Simulation summary

GFN1-xTB (tight binding) predicts that trigonal GaAlAs2 (space group P3m1) has a shear modulus (Hill average) of 29.42 GPa, a Young's modulus (Hill average) of 76.10 GPa, an elastic constant C11 of 104.7 GPa, an elastic constant C12 of 46.45 GPa, an elastic constant C13 of 31.66 GPa and an elastic constant C33 of 123.9 GPa.